Computed values

Task: estimate the DFT-r2SCAN result for monoclinic Ba2FeSnO6 (barium iron tin oxide) (Cm).
Answer: energy of formation -2.34 eV/atom